Calculated properties

rock-salt HfC [Fm-3m], -0.5% biaxial strain in the (001) plane by r2SCAN meta-GGA → density of states within about 0.2 eV of the Fermi level 0.130 states/eV per atom
NbTiSiGe [No. 47], P = 5 GPa by r2SCAN meta-GGA → density of states within about 0.2 eV of the Fermi level 0.527 states/eV per atom, mean Fermi velocity 5.072 10⁵ m/s